{"formula": "Zn substituting for Hf near the a-HfO2/a-In3GaZn2O8 interface", "case": "at a depth of 1.7 Å in amorphous HfO2 from interface 2, 6-fold coordinated by O", "xc": "TASK", "remark": "one site in one model; a metastable level in HSE06; involves a charge at which the stack's own anions bond to each other; not converged with the cell's size; the same calculation in HSE06 missed its lab check", "ε(+2/+1) − E_VBM, a-In3GaZn2O8 [eV]": 0.50}